- monoclinic barium indium thorium telluride BaIn2ThTe4 (P2/m): r2SCAN+rVV10 nearest-neighbour Th–Te distance 3.11 angstrom, nearest-neighbour In–Te distance 3.29 angstrom, nearest-neighbour Ba–Te distance 3.42 angstrom
- Zr3Fe3GaGe2 (P-62m): r2SCAN nearest-neighbour Fe–Ga distance 2.50 angstrom, nearest-neighbour Fe–Ge distance 2.60 angstrom, nearest-neighbour Zr–Ge distance 2.76 angstrom
- rhombohedral FeCo4 intermetallic (R-3m): r2SCAN nearest-neighbour Fe–Co distance 2.41 angstrom, shortest Co–Co bond length 2.42 angstrom
- trigonal calcium plutonium palladium phosphide CaPuPd2P2 (P-3m1): r2SCAN nearest-neighbour Pd–P distance 2.41 angstrom, nearest-neighbour Pu–P distance 3.02 angstrom, nearest-neighbour Ca–Pd distance 3.08 angstrom